DFT results

- orthorhombic Ca₂AgZn (Amm2): DFT-r2SCAN occupation n_4d per Ag atom 9.9, centroid of the occupied Ag 4d PDOS (EF = 0) -5.19 eV, occupation n_3d per Zn atom 10, centroid of the occupied Zn 3d PDOS (EF = 0) -7.42 eV